Calculated properties

| compound | space group | method | result |
|---|---|---|---|
| VPtSi | Pnma | r²SCAN | linear pressure coefficient of E_g -4.1 meV/GPa; calculated volume deformation potential of the band gap a_V 0.74 eV; calculated V(∂E_g^dir/∂V) -1.24 eV; d ln μ/d ln V of the magnetic moment μ 1.31; bulk modulus 181 GPa |
| Na₅LuW₄O₁₆ | I4₁/a | r²SCAN | linear pressure coefficient of E_g -7.4 meV/GPa; calculated volume deformation potential of the band gap a_V 0.43 eV; calculated V(∂E_g^dir/∂V) 0.43 eV; bulk modulus 57.5 GPa |